Calculated properties

am-SiO2 with a surface F concentration of 4.1 at./nm², N atom (in C8H24MoN4; bonded to 2 C and Mo, and to Si of the surface) of reacted Mo(NMe2)4 (inserted into a surface Si-O bond), adsorption density 0.69 nm⁻² | r²SCAN on r²SCAN+rVV10 geometries (remark: one small patch, and a learned potential made the glass; the surface is metastable, as it has a lower form; other products may be lower) | ground-state Bader charge of N: -1.54 e | final-state Bader charge of N, including the core-hole charge: -1.34 e | Bader electrons gained by the adsorbate upon core-hole creation (overestimates the charge transfer): 0.15
single Ge adatom on a bare wurtzite ZnO (10-10) slab | transition-state theory on PBEsol with r²SCAN+rVV10's prefactor (remark: the same calculation in r2SCAN+rVV10 missed its lab check on barriers; the adatom is metastable, as it's lower once it enters or rearranges the surface; the prefactor is assumed, and may be tenfold off) | hopping rate per path in the easiest direction at 25 °C: 8.6e+09 s⁻¹ | hopping rate per path in the easiest direction at 100 °C: 2.5e+10 s⁻¹ | hopping rate per path in the easiest direction at 250 °C: 8.8e+10 s⁻¹
rock salt AlN with P on 8.33% of the anion sites, Al48P4N44 supercell, cell shape and volume relaxed to zero stress | r²SCAN+rVV10 (remark: not checked against measurements) | lattice parameter a: 4.148 angstrom
Ga on Si's site near the interface of SiO2 on Si(001) (model 3), 1.6 Å into the amorphous SiO2 from interface 2, at a site bonded to 4 O, Fermi level at the VBM of Si, against α-Ga and Si | HISS (remark: one site in one model; a hybrid's energy for a metal is a doubtful reference; not checked against measurements) | ΔEf, charge state -1: 3.85 eV
a-InZnO (In:Zn = 1:3), O atom (bonded to 1 In and 3 Zn; 3.14 Å from the defect) at interstitial H (charge -1; as a hydroxyl; nearest metals Zn at 2.5 Å, Zn at 2.6 Å, Zn at 2.7 Å, Zn at 2.7 Å and Zn at 2.8 Å) | DFT-r2SCAN (remark: such values missed their lab check; a learned potential made the glass; it may ionize in a larger cell; metals trap two of the electrons, and in HSE06 such forms are almost never as stable as charge +1; includes a lasting rearrangement of the glass) | ¹⁷O quadrupolar coupling constant C_Q: 2.26 MHz | EFG tensor asymmetry: 0.81
CHF3 adsorbed on hydroxylated monoclinic HfO2(001), with 7.6 bridging OH per nm², coverage 0.95 per nm², intact | HSE06-D3//r²SCAN+rVV10 (remark: not checked against measurements) | E_ads (negative for stable adsorption): -0.37 eV
N2H4* → 2 NH2* on Cp-precovered Ir(111) (1.9 Cp/nm²), slab area 1.61 × 10⁻¹⁴ cm² per cell | optB88-vdW//rev-vdW-DF2 (remark: the same calculation in rev-vdW-DF2 missed its lab check on clean surfaces' barriers; the layer has a lower arrangement that the search missed; any barrier to entering the layer is left out) | transition-state energy relative to the gas-phase reactant: -0.99 eV
SiCl3CH3 adsorbed on Co/Si-terminated CoSi2(110) | r²SCAN+rVV10//rev-vdW-DF2 (remark: the same calculation in rev-vdW-DF2 missed its lab check on binding energies) | harmonic ΔG_ads at 200 °C, 10 Pa: 0.68 eV | harmonic ΔG_ads at 300 °C, 10 Pa: 0.92 eV | harmonic ΔG_ads at 400 °C, 10 Pa: 1.16 eV